Calculated properties

compound  space group  case  functional  density of states within about 0.2 eV of the Fermi energy [states/eV per atom]
KAgInCl6  C2  (100) surface, 6.9 Å film  DFT-LDA  0.609
monoclinic HfTaSSe3  Pm  -  DFT-LDA  0.364
tetragonal Ti4FeRh(101) surface  P4/mmm  11.4 Å thick  BEEF-vdW  0.939
MoSi2  -  (101) film, about 12 Å thick, with Ge for the outermost Si  TM  0.484